Calculations on Mo4Pd5Pt3 (space group C2) with SevenNet-0 (machine-learned potential) yield a heat of formation of -0.27 eV atom⁻¹.